First-principles data

We ran GGA-PBEsol on the Ta-substituted (112)[11̄0] STGB (Si site) of C11b MoSi₂ (1.22 solute atoms per nm²) (remark: not checked against measurements) and found that its segregation energy from the same sort of site in bulk MoSi2 (negative if bound) (most stable site) is -2.27 eV.